First-principles data

compound & system & functional & remark & thermodynamic threshold energy at 0 K [eV] \\
\hline
reaction C$_2$F$_3$I(g) + e⁻ → CFICF(g) + F⁻(g) & parent molecule: trifluoroiodoethylene & CCSD(T)//ωB97X-D3(BJ) & not checked against measurements & 2.01 \\